## Ta2CrC3 [Immm]
RPBE results
density of states within about 0.2 eV of the Fermi energy: 0.299 states/eV per atom
spin polarization near EF: 7.93 %
largest local spin magnetic moment μ_spin: 2.212 μ_B

## ZrSi3C2Ge2 [P3m1]
DFT-LDA results
remark: doubtful
density of states within about 0.2 eV of the Fermi energy: 0.132 states/eV per atom

## face-centered cubic elemental antimony
GGA-PBE results
density of states within about 0.2 eV of the Fermi energy: 0.694 states/eV per atom
⟨vF⟩: 13.95 10⁵ m/s

## ScAu2 [I4/mmm]
WC results
density of states within about 0.2 eV of the Fermi energy: 0.354 states/eV per atom
⟨vF⟩: 5.757 10⁵ m/s